Calculated properties

Task: estimate the r2SCAN+rVV10 result for Zr₄SnSe₈ (R3̄m, #166).
Answer: plasma frequency 2.65 eV, rms Fermi velocity 4.27 ×10⁵ m/s, resistivity times mean free path 30.7 ×10⁻¹⁶ Ω m², lowest plasma frequency 0.50 eV, highest plasma frequency 3.23 eV and resistivity times mean free path along best axis 20.7 ×10⁻¹⁶ Ω m²